First-principles data

LDA gives a (001) surface slab of TaPd2 (ca. 12 Å thick, outermost palladium exchanged for silver) an average DOS within approximately ±0.2 eV of the Fermi level of 1.085 states/eV per atom.

HSE predicts that a (110)-oriented HfFePtAl surface in F-43m (4.4 Å thin film) has an average DOS within approximately ±0.2 eV of the Fermi level of 0.372 states/eV per atom and a maximum local spin moment of 2.804 μ_B.